Compound; Symmetry; System; Method; Result
PdPt2Si4; R-3m; -2.4% biaxial strain in the (0001) plane; v2-sregTM; mean density of states in a window of roughly ±0.2 eV centred on E_F 0.342 states/eV per atom
C4H10N2S4; P21/c; under 8 GPa pressure; HSE06+D3(BJ); calculated energy band gap 0.00 eV
CdZnSSe; P2/m; -; DFT-r2SCAN; ΔE_f -0.59 eV atom⁻¹
WNi3AlGa; P4mm; -; MS-PBEl; ΔE_f -0.34 eV atom⁻¹
Zn5Te2SSe2; P1; 50% unlike-species pairs, P1 ordering; DFT-PBEsol; average volume per atom 23.7 Å3/atom
VMo2O8; P-3m1; -; PBEsol+DMFT; "max. long-lived d moment (PM state) 0.854 μ_B; largest equal-time local magnetic moment of any d shell 1.538 μ_B"
V2Fe; P-3m1; -; DFT (LDA); mean density of states in a window of roughly ±0.2 eV centred on E_F 0.657 states/eV per atom
Ta2Pt2S6TeSe; Cm; -; DFT-PBEsol; mean density of states in a window of roughly ±0.4 eV centred on E_F 0.366 states/eV per atom